When Tl3CeCl7 (#8) is calculated with r2SCAN+rVV10, the nearest-neighbour Ce–Cl distance is 2.65 Å and the nearest-neighbour Tl–Cl distance is 3.05 Å.
We ran r²SCAN on SrNiIrZn (#160) and found that its nearest-neighbour Ni–Ir distance is 2.45 Å, its nearest-neighbour Ir–Zn distance is 2.50 Å and its nearest-neighbour Sr–Ni distance is 2.96 Å.